Mn–Cd pair (neutral atoms, isolated), lowest electronic state found, relative to the separated-atom limit by scalar-relativistic Hartree-Fock (remark: not checked against measurements) -> interaction energy (1.3 Å apart) 48.32 eV, interaction energy (1.4 Å apart) 32.92 eV, interaction energy (1.5 Å apart) 22.75 eV, interaction energy (1.6 Å apart) 15.99 eV, interaction energy (1.8 Å apart) 8.250 eV, interaction energy (2 Å apart) 4.476 eV